First-principles data

- Al7GaN4P4 [Pm], at 6 GPa: DFT (PBEsol) lattice constant a 5.890 Å, lattice constant b 3.417 Å, lattice constant c 11.32 Å, density 3.196 g/cm³, mean distance to the nearest neighbour 2.024 Å, shortest distance from P to its first shell of neighbours 2.205 Å
- InSc3N4 [Cmmm], (001)-plane biaxial strain: +2.4%: DFT (PBEsol) lattice constant a 6.499 Å, lattice constant b 9.284 Å, lattice constant c 3.164 Å, density 5.318 g/cm³, mean distance to the nearest neighbour 2.255 Å, shortest distance from N to its first shell of neighbours 2.230 Å
- In4BP5 [Cm], +2% biaxial strain in the (001) plane: r2SCAN meta-GGA lattice constant a 13.38 Å, lattice constant b 4.039 Å, lattice constant c 9.755 Å, density 4.526 g/cm³, mean distance to the nearest neighbour 2.345 Å, shortest distance from In to its first shell of neighbours 2.529 Å
- AlGa2AsSb2 [Imm2], (001)-plane biaxial strain: -3%: r2SCAN meta-GGA lattice constant a 4.111 Å, lattice constant b 4.120 Å, lattice constant c 18.39 Å, density 5.170 g/cm³, mean distance to the nearest neighbour 2.542 Å, shortest distance from Ga to its first shell of neighbours 2.491 Å
- Sc2GaInN4 [P3m1], P3m1-ordered, unlike-pair fraction 40%: DFT (PBEsol) lattice constant a 3.452 Å, lattice constant c 10.64 Å, density 4.997 g/cm³, mean distance to the nearest neighbour 2.043 Å
- AlB3N4 [Imm2], at 4.5 GPa: r²SCAN+D3(BJ) lattice constant a 2.610 Å, lattice constant b 25.09 Å, lattice constant c 4.465 Å, density 2.623 g/cm³, mean distance to the nearest neighbour 1.490 Å, shortest distance from B to its first shell of neighbours 1.393 Å
- Mg2Cd2SeTe3 [Cm], -0.8% uniaxial strain along [001]: r2SCAN meta-GGA lattice constant a 16.70 Å, lattice constant b 4.538 Å, lattice constant c 7.751 Å, density 4.688 g/cm³, mean distance to the nearest neighbour 2.713 Å, shortest distance from Se to its first shell of neighbours 2.636 Å
- Ge2Si [C2/m], (001)-plane biaxial strain: -0.5%: DFT (PBEsol) lattice constant a 13.05 Å, lattice constant b 3.946 Å, lattice constant c 5.604 Å, density 4.405 g/cm³, mean distance to the nearest neighbour 2.384 Å, shortest distance from Si to its first shell of neighbours 2.342 Å
- TiHfN [Pmn2_1], under uniaxial strain of +0.8% in the [010] direction: r2SCAN meta-GGA lattice constant a 3.134 Å, lattice constant b 5.228 Å, lattice constant c 5.065 Å, density 9.619 g/cm³, mean distance to the nearest neighbour 2.138 Å, shortest distance from N to its first shell of neighbours 2.097 Å
- Sn5Ge3Si2 [Cm], (001)-plane biaxial strain: +1%: DFT (PBE) lattice constant a 14.54 Å, lattice constant b 4.402 Å, lattice constant c 10.63 Å, density 4.891 g/cm³, mean distance to the nearest neighbour 2.606 Å, shortest distance from Sn to its first shell of neighbours 2.640 Å
- Sr2MnO3F [P4/nmm]: PBE+U lattice constant a 3.853 Å, lattice constant c 13.58 Å
- RuO4 [C2/c]: r²SCAN+D3(BJ) lattice constant a 9.143 Å, lattice constant b 4.307 Å, lattice constant c 8.271 Å, density 3.767 g/cm³, β of the conventional cell 116.7 ° [experiment: density 3.29 g/cm³ (monoclinic, 298 K)]